Computed values

| crystal | symmetry | case | functional | remark | result | observed |
|---|---|---|---|---|---|---|
| GaAl2N3 | #156 | (11-20) slab, d_slab = 9.4 Å | HSE06@PBE | - | ionization potential 6.59 eV | - |
| TiMoAl10 | #149 | - | SCAN | doubtful | electronic DOS in a window of about ±0.4 eV centered on the Fermi energy 0.457 states/eV per atom | - |
| TaMo2C3 | #187 | substitutional S impurity at the C site (S_C) (site 4 of 4), 4.17% S doping | PBE | - | electronic DOS in a window of about ±0.4 eV centered on the Fermi energy 0.370 states/eV per atom | - |
| cuprite (cuprous oxide) | - | substitutional N impurity at the O site (N_O), 12.5% N doping | PBE | - | lattice parameter a 4.300 Å; ⟨d⟩ from the doped site to its 4 NNs 1.818 Å; ΔV_atom/V_atom -0.621 % | - |
| HfTi2VO8 | #35 | substitutional Bi impurity at the Ti site (Bi_Ti) (site 2 of 2), 1 out of 4 | r²SCAN | - | electronic DOS in a window of about ±0.4 eV centered on the Fermi energy 0.060 states/eV per atom; electron spin polarization in an energy window around EF 73.51 %; net μ_spin per cell 1 Bohr magnetons; largest atomic spin magnetic moment 0.672 Bohr magnetons | - |
| scandium(III) telluride (Sc2Te3) | #166 | - | PBE+D3(BJ) | - | calculated direct gap Eg,dir 0.953 eV | - |
| LuInAsCl | - | sheet | PBEsol | doubtful | ionization potential 4.89 eV | - |
| O3-NaCoO2 | R-3m | (11-20) surface, 8.7 Å film | PBEsol | - | ⟨dNN⟩ 1.981 Å; film thickness measured between the outermost atomic centers 7.906 Å; smallest interatomic separation 1.828 Å | - |
| FeSi-type PtGa | - | (001) slab, d_slab = 7.5 Å | vdW-DF | - | electronic DOS in a window of about ±0.2 eV centered on the Fermi energy 0.309 states/eV per atom | - |
| SnS2 | I41/amd | Se substituting for S, 1 in 16 | r²SCAN | - | lattice parameter a 7.403 Å; unit-cell parameter c 10.46 Å; ⟨d⟩ from the doped site to its 3 NNs 2.690 Å; ΔV_atom/V_atom 0.967 % | - |
| GeSnSiN4 | #8 | - | r2SCAN+rVV10 | - | conduction-band effective mass 0.19 m_0 | - |
| ordered Ge0.5Si0.5O2 | #31 | (100) slab, d_slab = 8.4 Å | PBE | - | electron affinity χ 5.74 eV | - |
| ordered Sn0.5Si0.5O2 | #4 | - | PBEsol | doubtful | reciprocal of the direction-averaged inverse hole effective mass 4.747 m_0 | - |
| WSTe | #164 | freestanding sheet, 1L | rev-vdW-DF2 | - | formation energy -0.33 eV atom⁻¹ | - |
| FePCl | #31 | (100) slab, d_slab = 8.3 Å | PBE | doubtful | work function φ 5.20 eV | - |
| PtPdSe2S2 | #4 | neutral Pt vacancy (V_Pt), 24-atom supercell, referenced to the pure elements | rev-vdW-DF2 | - | formation energy 1.76 eV | - |
| ordered Hf0.5Zr0.5PCl | #6 | freestanding sheet, 1L | PBE+D3(BJ) | - | ⟨dNN⟩ 2.562 Å; out-of-plane distance between the outermost atoms 3.063 Å; lattice parameter a 3.657 Å; cell length b 6.336 Å | - |
| β-tin nitride | - | substitutional Al impurity at the Sn site (Al_Sn), 1 out of 12 | PBE+D3 | doubtful: it includes the strain energy of another functional's geometry | ΔE_sub -2.11 eV | - |
| BiSbTe3 | R3m | sheet, 2 layers | HSE06 | - | calculated energy band gap 0.70 eV | - |
| TaMoS4 | P-6m2 | neutral S vacancy (next to 3 Ta), 24-atom cell | vdW-DF-C09 | - | electronic DOS in a window of about ±0.4 eV centered on the Fermi energy 0.253 states/eV per atom | - |
| TiTaAl6 | #12 | (010) slab, d_slab = 7.6 Å | PBEsol | - | ⟨dNN⟩ 2.685 Å; film thickness measured between the outermost atomic centers 5.830 Å; smallest interatomic separation 2.656 Å | - |
| Cd2HgS3 | I-4m2 | Cu substituting for Hg, 1 in 5 | PBEsol | doubtful: the moment doesn't fit the electron count, so bands are partly filled on this k-mesh | net μ_spin per cell 0.718 Bohr magnetons; largest atomic spin magnetic moment 0.202 Bohr magnetons | - |
| ordered Ga0.6Al0.4Sb | #44 | (100) slab, d_slab = 4.3 Å | PET-OMAD-S (machine-learned potential) | - | surface energy 0.50 J m⁻² | - |
| CdZnGeO4 | #74 | - | PBEsol | - | formation energy -1.49 eV atom⁻¹ | - |
| ordered PtS0.5SeTe0.5 | #156 | substitutional P impurity at the S site (P_S), 1 out of 4 | PET-OMat-S (machine-learned potential) | doubtful: it includes the strain energy of another functional's geometry | ΔE_sub 0.08 eV | - |
| gallium (Ga) | #64 | (010) slab, d_slab = 11.7 Å | PBE | - | ⟨dNN⟩ 2.649 Å; film thickness measured between the outermost atomic centers 9.655 Å; smallest interatomic separation 2.599 Å | - |
| Al4C3 | C2/m | Ge substituting for Al (site 1 of 2), under +1.2% of biaxial strain in the (11-20) plane, 1 in 16 | r²SCAN | doubtful: it includes the strain energy of another functional's geometry | ΔE_sub 2.75 eV | - |
| MnZnF2Cl2 | #65 | (100) slab, d_slab = 13.6 Å | PBEsol | - | ⟨dNN⟩ 2.144 Å; film thickness measured between the outermost atomic centers 12.73 Å; smallest interatomic separation 1.967 Å | - |
| cubic gallium phosphide | - | (110) slab, d_slab = 15.4 Å | PBE+D3(BJ) | doubtful: it includes the strain energy of another functional's geometry | surface energy 1.07 J m⁻² | surface energy 1.5 J/m² (single crystal, (110) face, indentation bend fracture) |
| BaSbBr | #43 | (010) slab, d_slab = 7.7 Å | PBEsol | - | calculated energy band gap 0.24 eV | - |
| monoclinic sodium hydroxide | #11 | neutral O vacancy (V_O), 24-atom supercell, referenced to the pure elements | PBEsol | - | formation energy 3.63 eV | - |
| iron (Fe) | - | (111) slab, t ≈ 8 Å, outermost Fe atoms replaced with Mn | PBEsol | doubtful | electronic DOS in a window of about ±0.2 eV centered on the Fermi energy 1.347 states/eV per atom | - |